Task: estimate the ωB97M-V//ωB97X-D3(BJ) result for the gas-phase dissociative electron attachment e⁻ + SnMeI → SnI⁻ + CH3 (remark: not checked against measurements).
Answer: thermochemical threshold at 0 K 0.83 eV

Q: What does r²SCAN-D4//ωB97X-D3(BJ) give for the gas-phase dissociative electron attachment e⁻ + HfH(vinyl)3 → HfH(vinyl)2 + C2H3⁻ (remark: not checked against measurements)?
A: The thermochemical threshold at 0 K is 3.09 eV.